orthorhombic VW$_{3}$ (space group Cmmm), biaxially strained by +1% in the (001) plane, cell otherwise fixed | DFT (PBEsol) | mean distance to the nearest neighbour 2.664 Å | shortest distance from W to its first shell of neighbours 2.640 Å | longest distance from W to its first shell of neighbours 3.166 Å
TaNb2Ru9 (space group P-3m1), -2.4% biaxial strain in the (10-10) plane, other dimensions held | DFT (PBEsol) | mean distance to the nearest neighbour 2.657 Å | shortest distance from Nb to its first shell of neighbours 2.658 Å | longest distance from Nb to its first shell of neighbours 2.707 Å
rhombohedral GeSi$_{11}$C$_{2}$ (space group R3m), biaxially strained by +2.4% in the (0001) plane, cell otherwise fixed | DFT (PBEsol) | mean distance to the nearest neighbour 2.191 Å | shortest distance from Ge to its first shell of neighbours 2.333 Å | longest distance from Ge to its first shell of neighbours 2.398 Å
ilmenite-type MgSnO3 (space group R-3), +1.5% uniaxial strain along [0001], other dimensions held | DFT (PBEsol) | mean distance to the nearest neighbour 2.052 Å | shortest distance from Sn to its first shell of neighbours 2.047 Å | longest distance from Sn to its first shell of neighbours 2.143 Å